{"compound": "HfO2/SiO2 bilayer on (110) silicon", "system": "O atom (bonded to 4 Hf at 2.15 to 2.27 Å; 2.5 Å from the defect's centre; 1.3 Å into the amorphous HfO2 from the SiO2/HfO2 interface nearest the channel's upper face) at an O vacancy (charge 0; 1.0 Å into the amorphous SiO2 from the SiO2/HfO2 interface nearest the channel's upper face) in a stack", "method": "hybrid DFT (HSE06)", "remark": "one small model of the interface", "O IAO charge (ground state) [e]": -0.81}
{"compound": "surface-bound CH3CCH3 on aluminum-terminated Ni2Al3(10-11)", "method": "rev-vdW-DF2", "q_Bader(ads) [e]": -1.30, "adsorption-induced work function change at a coverage of one adsorbate per 1.21 nm² [eV]": 0.08, "upper end of the adsorbate's harmonic vibrational spectrum [cm^-1]": 2913}
{"compound": "single B atom inserted into amorphous WN", "system": "in one cell, at the highest saddle of the easiest endless path, with nearby atoms N 1.46, W 2.07, W 2.15, W 2.39 Å away", "method": "DFT (r2SCAN)", "remark": "a learned potential made the glass", "lowest (imaginary) vibrational frequency of B in the frozen host, of three modes [cm^-1]": 130, "rigid-host ν_vib(B) for the middle of the three modes [cm^-1]": 612, "highest of the three normal-mode frequencies of boron in a rigid host [cm^-1]": 897}
{"compound": "amorphous In-Zn oxide (In:Zn = 5:1)", "system": "O atom (bonded to 3 In and 1 Zn; to 2 In and 1 Zn without the defect; 3.47 Å from the defect) at an O vacancy (charge 0; the missing O was bonded to 3 In; nearest metals In at 1.5 Å, In at 1.9 Å, In at 2.7 Å, In at 2.8 Å and Zn at 2.9 Å)", "method": "HSE06 on r²SCAN geometries", "remark": "such values missed their lab check; a learned potential made the glass", "NQCC C_Q for ¹⁷O [MHz]": 2.85}
{"compound": "α-Al2O3", "system": "silicon on the aluminum site adjacent to nitrogen on the oxygen site, charge -2, atom: N with 1 Si at 1.69 Å and 3 Al at 1.88 to 1.96 Å, part of the defect", "method": "HSE06 ΔSCF on r²SCAN geometries", "remark": "such values missed their lab check", "N 1s binding energy minus that of nitrogen substituting for oxygen in charge state -1 [eV]": 0.63}
{"compound": "SiO2 on (001)-oriented Si0.5Ge0.5 strained to match the silicon lattice", "system": "Si atom (bonded to 3 O at 1.63 to 1.66 Å and 1 Si at 2.56 Å; 1.4 Å from the defect's centre; 3.2 Å into the amorphous SiO2 from the interface) at an O vacancy (charge 0; 2.2 Å into the amorphous SiO2 from the interface) in a stack", "method": "HSE06 ΔSCF", "remark": "atoms' shifts narrowly missed their lab check; one small model of the interface; the alloy is an ordered stand-in; the frozen core made Si's shifts 12% too large in test molecules", "Si 2p core-level shift relative to the same atom in the defect-free structure [eV]": -0.76}
{"compound": "amorphous In-Ga-Zn oxide (In:Ga:Zn = 1:2:1)", "system": "Zn atom (bonded to 5 O; 3.37 Å from the defect) at interstitial H (charge -1; as H on metal; nearest metals Ga at 1.6 Å, Zn at 2.2 Å, Zn at 2.6 Å, Ga at 3.1 Å and Ga at 3.2 Å)", "method": "LAK on r²SCAN geometries", "remark": "such values missed their lab check; a learned potential made the glass; usually not the lowest form at this charge; includes a lasting rearrangement of the glass", "⁶⁷Zn quadrupole coupling constant (C_Q) [MHz]": 24.4}
{"compound": "interstitial fluorine in amorphous indium gallium zinc oxide (In:Ga:Zn = 1:4:1)", "system": "charge: -1, species: fluoride, F neighbors: Ga 1.90 Å, In 2.19 Å", "method": "DFT (r2SCAN)", "remark": "a learned potential made the glass", "highest harmonic frequency from a partial Hessian of the defect atoms only [cm^-1]": 440, "Bader effective charge of that F [e]": -0.78}